Computed values

DFT (PBEsol) gives Zr at the Σ11 (332)[1-10] symmetric tilt grain boundary in fcc Cu (one solute atom per 1.20 nm²) (remark: only its sign in r2SCAN was checked against measurements) a Rice-Wang change in work of separation per solute atom, solute at its most stable site on either fracture surface (negative if embrittling) of 0.38 eV. DFT (PBEsol) gives Br segregated at the Σ9 (114)[1-10] symmetric tilt grain boundary in bcc Mo (A = 0.84 nm² per solute) (remark: only its sign in r2SCAN was checked against measurements) a Rice-Wang change in work of separation per solute atom, solute at its most stable site on either fracture surface (negative if embrittling) of -4.44 eV.